First-principles data

- Ac1 Np1 O2 P1 [Cmcm]: r²SCAN ⟨V_Bader⟩(Ac) 22.3 Å^3, ⟨V_Bader⟩(Np) 18.4 Å^3, ⟨V_Bader⟩(P) 28.1 Å^3, ⟨V_Bader⟩(O) 13.9 Å^3
- Ba1 Co2 In9 [P6/mmm]: r²SCAN electronic density of states at the Fermi level N(EF) 0.18 per eV per atom
- Cl2 I4 Rb2 V1 [C2/m]: r2SCAN+U+rVV10 net magnetic moment μ 0.00 μB per atom
- K2Cu4Sc4S9 [C2/m]: r2SCAN shifted to the HSE06 gap calculated absorption onset relative to the band gap 0.53 eV, E_onset (direct absorption, α = 10/μm) 2.90 eV, direct contribution to the absorption coefficient at 589 nm 0.89 per μm, ideal solar cell efficiency for a 0.5 μm thick absorber with direct absorption only 13.5 %